triclinic HfTe2I2 (P-1) was studied in revM06, where its calculated smallest valence-to-conduction band gap at the same k-point equals 3.069 eV. tetragonal SrMg2PbGe (I4mm) was studied in PET-MAD-S 1.6 (machine-learned potential), where its G_VRH equals 26.19 GPa, its isotropic Young's modulus in the Voigt–Reuss–Hill (VRH) scheme equals 64.71 GPa, its c11 equals 85.33 GPa, its c12 equals 10.80 GPa, its c13 equals 24.07 GPa and its c33 equals 78.71 GPa. tetragonal HfZr4C4P (I4/mmm) was studied in SevenNet-l3i5 (machine-learned potential), where its c44 equals 89.99 GPa, its Poisson's ratio (Hill) equals 0.250, its polycrystalline P-wave velocity equals 7.075 km/s, its transverse wave speed cT in a polycrystalline solid equals 4.084 km/s and its Debye temperature (elastic) equals 558.1 K. Ca2HfSe4 (I4/mmm) was studied in PET-MAD-S 1.6 (machine-learned potential) (remark: without LO-TO splitting), where its top zone-centre optical mode equals 253 cm⁻¹.